Formula; Space group; System; experimental value; Functional; Remark; Result
orthorhombic ordered Hf0.5Ti0.5Ge; Amm2, orthorhombic; biaxially strained by +1% in the (001) plane; -; PBEsol; -; "DOS within ~0.2 eV of E_F 0.476 states/eV per atom; energy relative to the unstrained structure 2.496 meV per atom; direction-averaged in-plane stress σ_ip (positive for tension) 2.360 GPa"
Na3As-type Rb3As; -; -; -; PBE+D4; doubtful; DOS within ~0.2 eV of E_F 0.090 states/eV per atom
Co3Au3Sn2; R3m; -; -; optB88-vdW; -; "DOS within ~0.2 eV of E_F 0.889 states/eV per atom; electron spin polarization in an energy window around E_F -49.80 %; largest local magnetic moment (spin contribution) 1.486 Bohr magnetons"
Mg2Pb; Fm-3m; -; -; vdW-DF-cx; doubtful; DOS within ~0.2 eV of E_F 0.063 states/eV per atom
Ti3C2F; P-4m2; -; -; PBE; -; DOS within ~0.2 eV of E_F 0.832 states/eV per atom
bcc Fe; Im-3m, cubic; -; shear modulus 82 GPa (α, 293 K), Young's modulus 210 GPa (α, 293 K), C11 230 GPa (single crystal, 300 K); PBE; -; "DOS within ~0.2 eV of E_F 0.966 states/eV per atom; average electron speed at the Fermi level 3.966 10⁵ m/s; electron spin polarization in an energy window around E_F 45.80 %; polycrystalline shear modulus in the Voigt-Reuss-Hill approximation 82.78 GPa; Young's modulus (Voigt–Reuss–Hill average) 217.1 GPa; elastic constant C11 277.9 GPa"
rhombohedral TaAsBr; R3m, rhombohedral; pressurized to 1 GPa; -; optB88-vdW; doubtful: the average over energy may be far from the value at the Fermi level itself, and can even change the other way; DOS within ~0.2 eV of E_F 0.561 states/eV per atom
α-Ti; P63/mmc; at 2 GPa; -; PBEsol; -; "DOS within ~0.2 eV of E_F 1.086 states/eV per atom; average electron speed at the Fermi level 2.723 10⁵ m/s"
orthorhombic Pt3Cu; Pmmm, orthorhombic; pressurized to 7.5 GPa; -; PBEsol; -; DOS within ~0.2 eV of E_F 1.352 states/eV per atom
orthorhombic PdGe; -; -; -; PBE; -; DOS within ~0.2 eV of E_F 0.278 states/eV per atom
Hf2MoCN2; P3m1; -1.5% biaxial strain in the (0001) plane; -; revPBE; -; DOS within ~0.2 eV of E_F 0.345 states/eV per atom
tetragonal ScIrSi3; I4mm, tetragonal; in the LaIrSi3 lattice; -; LDA; -; DOS within ~0.2 eV of E_F 0.318 states/eV per atom
TiIrO4; Cmmm; +1.5% uniaxial strain along [001]; -; PBE; -; DOS within ~0.2 eV of E_F 0.380 states/eV per atom
Co2Ni2GeSi3; Pm; -; -; PBEsol; -; DOS within ~0.2 eV of E_F 0.341 states/eV per atom
hexagonal Cu6GaBi; P-6m2, hexagonal; +1% equibiaxial strain in (0001), other strain components zero; -; RPBE; -; DOS within ~0.2 eV of E_F 0.311 states/eV per atom
rhombohedral In2CTe; R3m, rhombohedral; biaxially strained by -2% in the (0001) plane; -; PBEsol; -; "DOS within ~0.2 eV of E_F 0.038 states/eV per atom; energy relative to the unstrained structure 9.201 meV per atom; direction-averaged in-plane stress σ_ip (positive for tension) -3.070 GPa"
hexagonal Mg2MoN2F; P-6m2, hexagonal; -; -; PBEsol; -; DOS within ~0.2 eV of E_F 0.343 states/eV per atom
half-Heusler MgAuSn; -; -; -; PBE; -; "DOS within ~0.2 eV of E_F 0.350 states/eV per atom; average electron speed at the Fermi level 9.777 10⁵ m/s; directionally averaged bare plasma frequency 6.364 eV; mean ρ_0 × λ over crystal directions 12.65 10⁻¹⁶ Ω m²"
GaHg; P213; -; -; rev-vdW-DF2; -; DOS within ~0.2 eV of E_F 0.446 states/eV per atom
fluorite-type PtSn2; -; -; -; MS2; -; "DOS within ~0.2 eV of E_F 0.329 states/eV per atom; average electron speed at the Fermi level 8.793 10⁵ m/s"
trigonal VSe2; P-3m1, trigonal; -; -; LDA; -; "DOS within ~0.2 eV of E_F 0.758 states/eV per atom; average electron speed at the Fermi level 3.230 10⁵ m/s"
tetragonal Nb2Cr2CN; P4mm, tetragonal; -4.5% strain along [100], no Poisson relaxation; -; PBEsol; -; "DOS within ~0.2 eV of E_F 0.366 states/eV per atom; energy relative to the unstrained structure 42.79 meV per atom; tension-positive uniaxial stress -28.96 GPa"
trigonal BaSrHgAs2; P3m1, trigonal; -; -; LDA; doubtful; DOS within ~0.2 eV of E_F 0.099 states/eV per atom
tetragonal Zr2CN; P4/mmm, tetragonal; -; -; PBE; -; "DOS within ~0.2 eV of E_F 0.251 states/eV per atom; average electron speed at the Fermi level 8.025 10⁵ m/s"